- pristine iridium (111) substrate, surface Ir atom (bonded to 9 Ir, and to C of the adsorbate; 0.1 Å above the adsorbate-free surface's top heavy atom; one of 3 alike) beside intact adsorbed HfCp(NMe2)3, coverage 0.98 × 10¹⁴ cm⁻²: PBEsol ΔSCF on r2SCAN+rVV10 geometries (remark: its lab check passed, but had no case like this; partly dissociated, with a bond stretched by over 18%) Ir 4f7/2 core-level binding energy relative to E_F (calibrated against one experimental peak) 60.49 eV, XPS chemical shift of Ir 4f7/2 from the substrate component -0.32 eV